DFT results

formula & method & remark & energy barrier for the exchange mechanism with a surface atom [eV] \\
\hline
Ni_1 on Rh(100) & r2SCAN+rVV10 & this method missed its lab check on barriers; the program warned about an electronic state & 1.305 \\